Calculated properties

C4OZr5(0001) slab (space group R-3m, no. 166), O-terminated, with Zr beneath
functional: r²SCAN
workfunction: 5.48 eV

BrCGd2(0001) slab (space group P6_3/mmc, no. 194), Br-terminated, with Gd beneath
functional: r²SCAN
workfunction: 4.82 eV

Cr2Mn3Te8(10-10) slab (space group P-3m1, no. 164), terminated by 2 Te, with MnCr2 beneath
functional: r2SCAN+rVV10
workfunction: 5.18 eV

In3Se3Te(10-14) slab (space group R-3, no. 148), Se-terminated, with In beneath
functional: r2SCAN+rVV10
workfunction: 5.09 eV

CuGaHg2Te4(001) slab (space group I-4, no. 82), CuHg-terminated, with 2 Te beneath
functional: r2SCAN+rVV10
workfunction: 5.71 eV

YV2Al20 (space group Fd-3m), (110) surface, ending in half a plane of VAl over 2 Al
functional: r²SCAN
workfunction: 4.23 eV

L21 Co2GaTi(111) slab, Co-terminated, with Ga beneath
functional: r²SCAN
workfunction: 3.77 eV

La2Au3Ga4Al (space group P-4m2), (001) surface, ending in Au over 2 Ga
functional: r²SCAN
workfunction: 4.71 eV